[PBEsol ΔSCF on r²SCAN+rVV10 geometries] clean anatase TiO₂(101), C atom (in C6H18HfN3; bonded to 3 H and N; one of 6 alike) of the adsorbed product of the step Hf(NMe2)4 → Hf(NMe2)3* + NMe2*, coverage 0.86 per nm² (remark: not checked against measurements; the product may have lower forms): core-level C 1s binding-energy shift (relative to C bonded to 3 H and N in gaseous Hf(NMe2)4) = -0.29 eV
[CCSD(T)//PBE0-D3(BJ)] gas-phase reaction AlMe2Cl(OMe2) → AlMe2Cl + Me2O: bond dissociation enthalpy at 298 K = 103.5 kJ/mol
[transition-state theory on rev-vdW-DF2//r²SCAN+rVV10] a-Al₂O₃ (7.2 OH/nm²), reaction O-H* + AlMe2(OiPr) → O-AlMe(OiPr)* + CH4 (AlMe2(OiPr) = isopropoxodimethylaluminium) at a full inhibitor layer of acetylacetone (enol) (bound by Hacac + OH* → C5H7O2* + H2O; 3.6 per nm²), less one molecule per cell,, 1.11 nm² cell, gas at 10 Pa (remark: not checked against measurements; one patch of a glass that a learned potential made; the slab has a lower form; with estimated vibrations): log10 of the rate constant of the reaction from the adsorbed state in s⁻¹ (250 °C) = 5.5
[scalar-relativistic r²SCAN] an isolated pair of neutral Na and Y atoms, lowest electronic state found, the interaction energy over the bare nuclei's repulsion (remark: not checked against measurements): screening function (3 Å apart) = -0.000102
[ωB97M-V//ωB97X-D3(BJ)] gaseous RuCl2, name: ruthenium dichloride: ground-state spin multiplicity = 5
[r2SCAN] amorphous indium-zinc oxide (1:5 In:Zn), In atom (neighbours O at 2.07, 2.07, 2.15 and 2.19 Å; H at 2.00 Å; nearest metal Zn at 3.03 Å; 2.0 Å from the defect) at an O vacancy holding one H (charge 0; as H on metal; the missing O was bonded to 2 In and 1 Zn; nearest metals In at 2.3 Å, Zn at 2.5 Å, Zn at 2.6 Å, In at 2.7 Å and In at 2.8 Å) (remark: not checked against measurements; a learned potential made the glass; the structure isn't a minimum in HSE06; this method's Ga and In couplings were 30 to 70% too small in two measured radicals; the isotropic part lacks core polarization; this form is never the stable one in HSE06): isotropic ¹¹⁵In hyperfine coupling = 39.8 MHz, principal ¹¹⁵In hyperfine value (smallest in size) = 33.7 MHz, principal ¹¹⁵In hyperfine value (middle in size) = 34.3 MHz, principal ¹¹⁵In hyperfine value (largest in size) = 51.4 MHz
[RPBE + Boltzmann transport] V₃B₂ (P4/mbm) (remark: the same calculation in r2SCAN missed its lab check): phonon-limited resistivity at 295 K (along a) = 12.7 μΩ cm, phonon-limited resistivity at 295 K (along c) = 7.37 μΩ cm, phonon-limited resistivity at 295 K (averaged over directions) = 10.2 μΩ cm
[r²SCAN+rVV10] Hf(NEt2)4 adsorbed on Si(100)-(2×1), with one Cl on each dimer atom, coverage 0.42 per nm², intact (remark: not checked against measurements; the gap nearly closes, so it's sensitive to the cell and method): adsorption energy (negative if bound) = -0.72 eV
[RPBE ΔSCF on r²SCAN+rVV10 geometries] bare CoSi2(111), ending in a Si-Co-Si trilayer, C atom (in C3H10AlN; bonded to 3 H and N; one of 3 alike) of reacted AlH3(NMe3) (split into C3H11AlN (on Co and Si) and H (on Co)), coverage 0.91 per nm² (remark: its lab check passed, but had no case like this; other products may be lower; the hole is probably overscreened in this small cell): core-level C 1s binding energy (from the Fermi level, calibrated to one measured line) = 286.80 eV
[r²SCAN+rVV10] a free-standing (110) film of 8 cation layers cut from monoclinic (P21/c) ZrO2, with 3 HCl taken up on each face per 39 Å² cell (remark: not checked against measurements): mean cation Bader charge in cation layer 1 (counted from the surface, mean of both faces) = 2.63 e, mean cation Bader charge in cation layer 2 (counted from the surface, mean of both faces) = 2.66 e, mean cation Bader charge in cation layer 3 (counted from the surface, mean of both faces) = 2.68 e, mean cation Bader charge in cation layer 4 (counted from the surface, mean of both faces) = 2.68 e
[B2GP-PLYP-D3(BJ)//ωB97X-D3(BJ)] gas-phase dissociative electron attachment e⁻ + SiI(OMe) → Si(OMe) + I⁻ (remark: not checked against measurements): thermochemical threshold energy at 0 K = 0.23 eV
[r2SCAN] InGaZnO₄ with an amorphous structure, O atom (bonded to 1 In, 1 Ga and 1 Zn; 3.76 Å from the defect) at interstitial H (charge -1; as a hydroxyl; nearest metals Zn at 2.5 Å, Ga at 2.7 Å, Zn at 2.7 Å, In at 2.8 Å and Zn at 2.8 Å) (remark: not checked against measurements; a learned potential made the glass; metals trap two of the electrons, and in HSE06 such forms are almost never as stable as charge +1; includes a lasting rearrangement of the glass; without the cell's charged background, about 0.2 eV higher per unit of positive charge; with the core hole its sign may differ): initial-state O 1s binding-energy shift (relative to its element's mean in the defect-free film) = 0.06 eV, initial-state O 1s binding-energy shift (relative to the same atom without the defect) = 0.12 eV
[optB88-vdW//r²SCAN+rVV10] bare Ru(0001), reaction Ru(dmpd)2 → C14H21Ru* + H* (by C-H scission; Ru(dmpd)2 = bis(2,4-dimethylpentadienyl)ruthenium) at a full inhibitor layer of bis(dimethylamino)dimethylsilane (bound by SiMe2(NMe2)2 → SiC6H17N2* + ½ H2; 1.9 per nm²), less one molecule per cell,, 1.57 nm² cell (remark: not checked against measurements; a spectator ligand has slipped on or left its metal; the inhibitors move aside, over an unknown barrier): reaction energy (from the separated reactants to the adsorbed products) = -0.72 eV
[B2GP-PLYP-D3(BJ)//ωB97X-D3(BJ)] gas-phase dissociative ionization e⁻ + AlMe(NMe3) → Al(NMe3) + CH3⁺ + 2 e⁻ (remark: not checked against measurements): thermochemical threshold energy at 0 K = 12.65 eV
[r²SCAN+rVV10] clean Si(001)-2×1 at an in-plane strain of −3.0%, reaction 2 Bi (top layer) → Bi2(g) + a dimer vacancy (desorption of a group V dimer) at the two atoms of one dimer (bare Bi and bare Bi), 2.22 nm² cell: zero-point correction to the reaction energy (to the separated products) = -0.08 eV
[HSE06 on r²SCAN geometries] amorphous In-Ga-Zn oxide (In:Ga:Zn = 5:1:6), Zn atom (bonded to 4 O; 3.92 Å from the defect) at an O vacancy (charge +2; the missing O was bonded to 4 In; nearest metals In at 1.8 Å, In at 2.2 Å, In at 2.2 Å, In at 2.8 Å and In at 3.6 Å) (remark: such values missed their lab check; a learned potential made the glass; includes a lasting rearrangement of the glass): quadrupole coupling C_Q of ⁶⁷Zn = -25.5 MHz